Computed values

Task: estimate the DFT-HSE06 result for Cd2GeS4 (Fd-3m).
Answer: calculated least direct gap 0.71 eV

Q: What does DFT-HSE06 give for xenotime-type scandium orthophosphate?
A: The calculated least direct gap is 6.99 eV, the density is 3.69 g/cm³ and the energy above competing phases is -127 meV/atom.
In the lab, ScPO4 (I41/amd) shows a density of 3.7 g/cm³ (tetragonal).